DFT results

We ran r2SCAN + spin-orbit coupling on monoclinic ordered CdSnAs1.5P0.5 [No. 5] (remark: The undoped crystal's own electrons and holes change the coefficient by 10 μV/K or more up to 10¹⁸ per cm³ at 300 K, up to 10¹⁹ at 600 K and up to 10¹⁹ at 900 K, and the second set's often at heavier doping and lower temperature too. Those values, of which some even have their sign reversed, hang on the gap, and on giving electrons and holes the same relaxation time. r2SCAN usually makes a gap too narrow. HSE06 gives these bands a gap of 0.50 eV) and found that its intrinsic S at T = 300 K (DOS scattering model) is -236 uV/K, its intrinsic S at T = 600 K (DOS scattering model) is -108 uV/K and its intrinsic S at T = 900 K (DOS scattering model) is -72 uV/K.
When hexagonal copper(III) fluoride [No. 182] is calculated with DFT (r2SCAN), the specific heat at constant volume at 298 K is 0.672 J/(g K).
When rhombohedral CrRbSe2 [No. 160] is calculated with DFT (r2SCAN) (remark: without LO-TO splitting), the highest optical phonon frequency at Γ is 268 cm-1.
When orthorhombic calcium orthostannate [No. 55] (evaluated at temperature T = 300 K) is calculated with DFT (r2SCAN), the heat-carrier mean free path (median) is 33 nm, the median group velocity vg of the heat carriers is 3.5 km/s and the median phonon lifetime (heat-carrying modes) is 8.4 ps.
We ran DFT (r2SCAN) on monoclinic ZrMgLa2O6 [No. 14] (evaluated at temperature T = 300 K) and found that its κL ∥ a (within one 100 nm grain) is 2.6 W/(m K), its lattice thermal conductivity along the b axis within a single 100 nm grain is 2.2 W/(m K) and its κL along c in a single 100 nm grain is 2.6 W/(m K).
We ran DFT (r2SCAN) on isoferroplatinum (Pt3Fe) and found that its average linear thermal expansion coefficient at 100 K is 7.4 ×10⁻⁶ K⁻¹, its average linear thermal expansion coefficient at 200 K is 9.4 ×10⁻⁶ K⁻¹, its average linear thermal expansion coefficient at 300 K is 9.9 ×10⁻⁶ K⁻¹, its average linear thermal expansion coefficient at 400 K is 10.1 ×10⁻⁶ K⁻¹, its average linear thermal expansion coefficient at 500 K is 10.2 ×10⁻⁶ K⁻¹ and its average linear thermal expansion coefficient at 700 K is 10.3 ×10⁻⁶ K⁻¹.
We ran DFT (r2SCAN) on orthorhombic In2AuCuS4 [No. 42] and found that its static k value is 11.6.
When the magnesium 2p core state in tetragonal AlMg2AgSe4 [No. 121] (reference: magnesium, in space group 194) is calculated with DFT (r2SCAN), the binding energy below the valence band edge is 49.70 eV, the core-level shift (CLS) is 0.20 eV, the initial-state shift is -1.10 eV and the core-level shift due to final-state effects is 1.30 eV.
When valence-band holes in orthorhombic Hg2MgS3 [No. 44] is calculated with HSE06 + spin-orbit coupling, the maximum S²σ/τ at 300 K for abs(S) ≥ 100 μV/K is 11 ×10¹⁰ W/(m K² s).
We ran DFT (r2SCAN) on Ca3N2 [R-3c] (at 300 K) and found that its κ_lat is 7.5 W/(m K), its κ_lat without phonon-isotope scattering is 7.5 W/(m K), its lattice contribution to the thermal conductivity with 100 nm grains is 5.0 W/(m K), its lattice heat diffusivity is 3.8 mm²/s, its constant-volume heat capacity is 1.97 MJ/(m³ K) and its anharmonic linewidth/frequency (heat-capacity-weighted, %) is 1.9.
When xenotime-type lutetium arsenate (evaluated at temperature T = 600 K) is calculated with DFT (r2SCAN), the frequency at which the normalised accumulated lattice thermal conductivity reaches 50% is 65 cm-1 and the frequency at which the normalised accumulated lattice thermal conductivity reaches 90% is 171 cm-1.
When tetragonal Ni2LuGe2 [No. 139] is calculated with DFT (r2SCAN), the electron-phonon interaction constant λel-ph is 0.47, the proportion of the total e-ph coupling strength λ carried by the three lowest-lying branches is 43 %, the Tc is 0.67 K, the anisotropic superconducting transition temperature is 0.78 K, the McMillan Tc is 0.78 K and the Tc (Allen-Dynes) is 0.80 K.
We ran r2SCAN + spin-orbit coupling on valence-band holes in hexagonal ZnCaOSe [No. 186] and found that its thermoelectric power at 300 K and a carrier density of 1e+18 cm⁻³ is 444 uV/K, its thermoelectric power at 300 K and a carrier density of 1e+19 cm⁻³ is 253 uV/K, its thermoelectric power at 300 K and a carrier density of 1e+20 cm⁻³ is 106 uV/K and its thermoelectric power at 300 K and a carrier density of 1e+21 cm⁻³ is 47 uV/K.
When rhombohedral FeNi2BiO6 [No. 146] (evaluated at temperature T = 600 K) is calculated with r2SCAN+U, the lattice thermal conductivity κL in the a direction is 4.5 W/(m K), the b-axis lattice thermal conductivity is 4.5 W/(m K) and the lattice thermal conductivity κl in the c direction is 4.6 W/(m K).
When orthorhombic zirconium tungstate [No. 31] is calculated with DFT (r2SCAN), the static k value is 10.2.
When tetragonal In5Hf2 [No. 127] is calculated with DFT (r2SCAN), the ħω_p,a is 2.3 eV and the plasma energy along the c axis is 4.9 eV.
We ran DFT (r2SCAN) on monoclinic SnMgF4 [No. 15] (remark: has imaginary modes) and found that its optical dielectric constant is 2.87, its optical index n is 1.70, its birefringence is 0.079, its reflectance in the transparent region below the gap is 0.067, its electronic polarizability volume is 7.63 Å³ per formula unit and its largest ωLO among the polar modes is 558 cm-1.
We ran DFT (r2SCAN) on monoclinic AgTeO4 [No. 14] (evaluated at temperature T = 600 K) and found that its 50% quantile of the κL-weighted phonon frequency distribution for a 100 nm grain size is 83 cm-1 and its 90% quantile of the κL-weighted phonon frequency distribution for a 100 nm grain size is 206 cm-1.
When orthorhombic magnesium metavanadate [No. 38] is calculated with DFT (r2SCAN), the average second-order on-site IFC of Mg atoms is 169 N/m, the average second-order on-site IFC of V atoms is 657 N/m and the average second-order on-site IFC of O atoms is 266 N/m.
We ran r2SCAN+U on rhombohedral VCrO3 [No. 161] and found that its one-dimensional r.m.s. amplitude of vibration of chromium atoms at 0 K is 0.035 Å, its one-dimensional r.m.s. amplitude of vibration of vanadium atoms at 0 K is 0.037 Å and its one-dimensional r.m.s. amplitude of vibration of oxygen atoms at 0 K is 0.051 Å.
When monoclinic Al2Zn2S5 [No. 4] (evaluated at temperature T = 300 K) is calculated with DFT (r2SCAN), the heat-carrier mean free path (median) is 210 nm, the median group velocity vg of the heat carriers is 2.8 km/s and the median phonon lifetime (heat-carrying modes) is 60 ps.
When holes in ferroelectric LiTaO3 [R3c] is calculated with HSE06 + spin-orbit coupling, the thermoelectric power at 300 K and a carrier density of 1e+18 cm⁻³ is 717 uV/K, the thermoelectric power at 300 K and a carrier density of 1e+19 cm⁻³ is 519 uV/K, the thermoelectric power at 300 K and a carrier density of 1e+20 cm⁻³ is 325 uV/K and the thermoelectric power at 300 K and a carrier density of 1e+21 cm⁻³ is 162 uV/K.
We ran DFT (r2SCAN) on cubic Co2ZnTe4 [No. 227] and found that its DOS-weighted average phonon frequency ωav is 157 cm-1, its TD derived from the average phonon frequency is 301 K, its largest phonon DOS gap is 32 cm-1, its vibrational zero-point energy is 29.1 meV/atom and its specific heat at constant volume at 298 K is 0.238 J/(g K).
We ran r2SCAN and r2SCAN+rVV10 on orthorhombic silver tricyanomethanide [No. 46] and found that its largest electro-optic tensor element rij is 3.66 pm/V, its maximum electro-optic figure of merit n³r is 21.2 pm/V and its largest electro-optic n³r normalised to the permittivity along the field is 3.89 pm/V.
When tetragonal AlNi2Hf2Sb [No. 122] is calculated with HSE06 + spin-orbit coupling, the intrinsic S at T = 300 K (DOS scattering model) is -877 uV/K, the intrinsic S at T = 600 K (DOS scattering model) is -487 uV/K and the intrinsic S at T = 900 K (DOS scattering model) is -359 uV/K.
We ran HSE06 + spin-orbit coupling on holes in ZnAlBS4 [I-4] and found that its peak τ-scaled power factor σS²/τ at 300 K is 27 ×10¹⁰ W/(m K² s), its peak τ-scaled power factor σS²/τ at 600 K is 51 ×10¹⁰ W/(m K² s) and its peak τ-scaled power factor σS²/τ at 900 K is 58 ×10¹⁰ W/(m K² s).
We ran HSE06 + spin-orbit coupling on BiCuSCl2 [Cmcm] and found that its intrinsic S at T = 600 K (DOS scattering model) is -904 uV/K and its intrinsic S at T = 900 K (DOS scattering model) is -620 uV/K.
We ran DFT (r2SCAN) on chalcopyrite magnesium silicon nitride [No. 122] and found that its stiffness coefficient c11 is 327 GPa, its stiffness coefficient c12 is 98.1 GPa, its stiffness coefficient c13 is 162 GPa, its stiffness coefficient c33 is 213 GPa, its stiffness coefficient c44 is 182 GPa and its stiffness coefficient c66 is 122 GPa.
We ran HSE06 + spin-orbit coupling on tetragonal ordered CuIn0.5Al0.5Te2 [No. 82] and found that its intrinsic S at T = 900 K (DOS scattering model) is -388 uV/K.
When 2H-CuYO2 is calculated with DFT (r2SCAN), the rms displacement of Y along c at 298 K is 0.107 Å, the rms displacement of Y perpendicular to c at 298 K is 0.067 Å, the rms displacement of Cu along c at 298 K is 0.074 Å, the rms displacement of Cu perpendicular to c at 298 K is 0.129 Å, the rms displacement of O along c at 298 K is 0.079 Å and the rms displacement of O perpendicular to c at 298 K is 0.089 Å.
We ran DFT (r2SCAN) on LiSrBO3 [P21/c] (at 600 K) and found that its heat-carrier mean free path (median) is 11 nm, its median group velocity vg of the heat carriers is 2.9 km/s and its median phonon lifetime (heat-carrying modes) is 3.2 ps.
When monoclinic Ru2Y5 [No. 15] is calculated with DFT (r2SCAN), the relative increase in electrical resistivity with temperature at 300 K is 0.35 % per K, the electrical resistivity at 77 K is 34 μΩ-cm, the 8 nm wire resistivity at 300 K along the best of three axes is 170 μΩ-cm, the current-weighted electron mean free path at 300 K is 2.1 nm, the τ_Drude (300 K) is 8.4 fs and the electronic thermal conductivity κe at 300 K estimated using the Wiedemann-Franz law is 4.2 W/(m K).